DFT results

formula  space group  case  functional  mean E<sub>surf</sub> [J m-2]  mean direction-averaged surface stress (tensile positive) [N/m]
(010)-oriented triclinic Ag<sub>2</sub>CdGa<sub>2</sub>S<sub>8</sub>Zn<sub>3</sub> surface  P1  AgS termination above GaS and, on the other side, S termination above Ag  r²SCAN  0.50  0.2
(100)-oriented monoclinic CuHgInTe<sub>3</sub> surface  Cm  CuTe termination above Te and, on the other side, HgTe termination above In  r2SCAN+rVV10  0.44  0.0
Ta3WIr4  Pmmm  (001) surface, ending in TaIr over WIr and, on the other side, ending in TaIr over TaIr and WIr  r²SCAN  3.19  4.8
(101)-oriented tetragonal AgBaSn<sub>3</sub> surface  I4mm  half a plane of Ba termination above Sn and Ag and, on the other side, half a plane of Ba termination above Sn and Sn  r²SCAN  0.61  0.6